Calculated properties

Zn/Si co-substituted wurtzite AlN with cation-site fractions of 8.33% Zn and 8.33% Si, (0001) film, 0% biaxial strain, one Al40Zn4Si4N48 SQS, single-domain by r2SCAN meta-GGA (remark: the same calculation in r2SCAN+rVV10 missed its lab check) => effective piezoelectric coefficient d33,f of a clamped film along the film normal 3.54 pm/V
polar orthorhombic (Pca21) Hf0.5Zr0.5O2 with Sc on 6.25% of the cation sites and compensating vacancies on 1.56% of the O sites, (111) film at -3% biaxial strain, one quasi-random Hf15Zr15Sc2O63 cell, single domain, axis 1 the long one and 3 along the polarization as counted from fluorite by r2SCAN meta-GGA (remark: not checked against measurements) => effective piezoelectric coefficient d33,f of a clamped film along the film normal -3.81 pm/V